Crystal; Symmetry; Case; Method; Remark; Calculated energy gap [eV]; expt.
Sc2As; P-62m, hexagonal; -; HSE06; -; 0.00; -
InNiSb; F-43m; (110) surface, 10.9 Å film; HSE06; -; 0.00; -
Au5Ag6Ga(001) surface; Immm, orthorhombic; 17.9 Å film; HSE06; -; 0.00; -
ScCo2(10-10) surface; P63/mmc, hexagonal; 8.2 Å film; HSE06; -; 0.00; bulk ScCo2 (MgCu2 type, Fd-3m): band gap = 0 eV (a metal, no gap)
Ta5Nb4Pt; -; film, in (110) orientation,, about 9 Å thick ({110} on the underlying cubic axes), with Zr for the outermost Nb; HSE06; -; 0.00; -
ScHf5C6(010) surface; C2/m, monoclinic; 4.9 Å film; HSE12s; -; 0.00; -
KRb5Br6; Cm, monoclinic; -; GW (G0W0 from PBE); -; 6.51; -
Ti3ZnAl; Cmcm, orthorhombic; -; vdW-DF-cx; -; 0.00; -
anticotunnite Mg2Si(010) surface; -; 6.3 Å film; HSE06; -; 0.00; bulk Mg2Si (antifluorite, Fm-3m): band gap = 0.77 eV (0 K)
InGeS3; P-31m; sheet, 4 layers; HISS; -; 2.64; -
In4PAs2Sb(100) surface; I-42m, tetragonal; 15.4 Å film; HSE06; -; 0.00; -
CaB4; Pnma; -; vdW-DF2; doubtful: the gap is so narrow that the bands may be crossed or inverted; 0.07; -
half-Heusler TiPtGe; F-43m, cubic; -; HISS; -; 1.73; -
AuCuF6(11-20) surface; R-3, rhombohedral; 10.6 Å film; r²SCAN; -; 0.25; -
Ni2Fe2Co3; Cm, monoclinic; -; PBEsol; -; 0.00; -
PtPd3Te8(10-10) surface; P-3m1, trigonal; 10.5 Å film; HSE06; -; 0.00; -
TiW2NbO8(100) surface; Cmmm, orthorhombic; 10.1 Å film; HISS+SOC; -; 0.00; -
Ag2CdGeTe4; Fmm2, orthorhombic; -; TM; -; 0.00; -
Pt4Cu3(100) surface; I4/mmm, tetragonal; 6.8 Å film; HISS; -; 0.00; -
Cs2La2Bi2S; I4/mmm, tetragonal; -; PBEsol; doubtful: it relaxed to a cell whose proportions differ from the given one's by over 8%; 0.00; -
YPt2Ga; -; (10-10) film, about 11 Å thick (on the ordered crystal's own axes); HSE06; -; 0.00; -
Ti2ZnO(110) surface; Cmcm, orthorhombic; 8.7 Å film; r²SCAN; -; 0.00; -
Au6Ag2In; C2/m, monoclinic; -; HISS; -; 0.00; -
Sc6SiTe5; C2/m; -; PBEsol; -; 0.00; -
TaSe4(110) surface; P4/mcc, tetragonal; 16.7 Å film; HSE06; -; 0.00; -
MgZn4SeTe4; Cm, monoclinic; -; HSE06; -; 1.71; -
MgGa2SnN4; Pmm2, orthorhombic; -; vdW-DF-cx; -; 0.59; -
MgBi2F12; P-1; -; r²SCAN+D3(BJ); -; 3.20; -
ErTiGe; P4/nmm, tetragonal; -; HISS; -; 0.00; -
Ca5Ag; P4/mmm, tetragonal; -; HSE06; -; 0.00; -
CaLaCo4As4(101) surface; P4/mmm, tetragonal; 14.8 Å film; LDA; -; 0.00; -
Sc5CN4(001) surface; I4/m, tetragonal; 6.7 Å film; rev-vdW-DF2; -; 0.00; -